When the In–Li complex (In_Hf–Li_i) in m-HfO2 (charge -1, spin 1/2, about C1 symmetry, nucleus: Hf with 7 O at 2.04 to 2.24 Å, 3.31 Å from the atom with the most spin) is calculated with PBEsol on HSE06 geometries (remark: this charge is never the stable one), the net spin within the atom's Voronoi cell is 0.041 electrons. We ran r2SCAN on HSE06 geometries on the B–Te complex (B_Si–Te_Si) in diamond cubic Si (charge 0, spin 1/2, about Cs symmetry, nucleus: Si with 3 Si at 2.33 to 2.34 Å and 1 Te at 2.66 Å, with the most spin, mean of 2 alike) (remark: the cell is far too small for this state; sensitive to the k-mesh) and found that its net spin within the atom's Voronoi cell is 0.085 electrons. When C on N's site next to Mg on Si's site in beta-Si3N4 [P63/m] (charge 0, spin 1/2, on the N site with 3 Si at a mean 1.73 Å, about C1 symmetry, nucleus: Si with 3 N at 1.71 to 1.73 Å and 1 C at 1.91 Å, 1.91 Å from the atom with the most spin, the lower in isotropic coupling's size of 2 such) is calculated with DD-PBE0 on HSE06 geometries, the net spin within the atom's Voronoi cell is 0.006 electrons. We ran PBEsol on HSE06 geometries on As on Si's site next to Mg on Si's site in 4H-SiC [P63mc] (4H polytype, charge +1, spin 1, on the hexagonal site of Si and the quasi-cubic site of Si, about Cs symmetry, nucleus: Si with 4 C at 1.85 to 1.88 Å, 1.85 Å from the atom with the most spin, mean of 2 alike) and found that its net spin within the atom's Voronoi cell is 0.009 electrons.